Computed values

DFT (PBE) run on Mg2Zn2Si4P5N3 (space group P1) finished: avg. distance from P to its 2 NNs = 2.247 Å
DFT (PBE) run on Zn2Mg2Si4P3N5 (space group P1) finished: avg. distance from P to its 2 NNs = 2.235 Å
DFT (PBEsol) run on Cs4Si2AsP3 (space group Cm) finished: avg. distance from P to its 2 NNs = 2.284 Å, avg. distance from As to its 2 NNs = 2.398 Å